| compound | functional | SFE slope dγ_SF/dc [mJ/m² per at.%] | γ_SFE (pure host metal) [mJ/m²] | solute misfit volume [Å³] |
|---|---|---|---|---|
| gallium in copper | r2SCAN | -4.338 | 51.074 | 2.931 |